Computed values

Q: What does SevenNet-0 (machine-learned potential) give for Si2TiW [Pmc21, #26] (remark: without LO-TO splitting)?
A: The ω_max(Γ) is 391 cm-1.

Q: What does DFT (PBE) give for Na2O6Si2Zn [Fdd2, #43] (uniaxial strain ∥ [010]: +1.5%) (remark: doubtful: the differences between the cells may be largely numerical noise or rounding)?
A: The me* is 0.47 m₀.

Q: What does r2SCAN meta-GGA give for Pd3PtSi4 [R3, #146] (at the lattice parameters of PtNi3Si4)?
A: The density of states within about 0.2 eV of the Fermi energy is 0.325 states/eV per atom.

Q: What does DFT (PBE) give for Hf2NaO6Sc [Amm2, #38]?
A: The atomic volume is 13.8 A^3/atom.

Task: estimate the GW (G0W0@PBE) result for Al2InN6Sc2Y [C2, #5].
Answer: calculated min. direct gap 3.199 eV

Q: What does DFT (PBEsol) give for CdO8S2Sr [Amm2, #38] (at the lattice parameters of CaCdS2O8)?
A: The mean NN distance is 1.618 Å and the average Sr-site bond length (8 nearest neighbors) is 2.452 Å.

Q: What does rev-vdW-DF2 give for W2Mo2SeTe7 [Pm] (-2% biaxial strain in the (001) plane)?
A: The calculated E_gap is 0.00 eV.

Q: What does DFT (PBEsol) give for rhodium ditelluride (RhTe2) [Pnnm, #58] (uniaxial strain ∥ [010]: +0.5%)?
A: The E_strained − E_unstrained is 0.195 meV per atom and the applied uniaxial stress (σ > 0 for tension) is 0.612 GPa.